Calculated properties

Q: What does DD-RSH-CAM give for Ca on W's site in 2H-WSe2 [P63/mmc]?
A: The (0/-1) charge transition level above the VBM is 0.27 eV, the (0/-1) charge transition level below the CBM is 1.24 eV, the (-1/-2) charge transition level above the VBM is 1.08 eV and the (-1/-2) charge transition level below the CBM is 0.43 eV.

Q: What does DFT (LDA) give for HfO2 (polar orthorhombic Pca2₁) doped with B on 12.5% of the cation sublattice and charge-balanced by vacancies on 3.12% of O sites (0 GPa, Hf28B4O62 quasirandom supercell, single configuration) (remark: not checked against measurements)?
A: The Hill-averaged bulk modulus is 188 GPa and the Hill-averaged shear modulus is 86 GPa.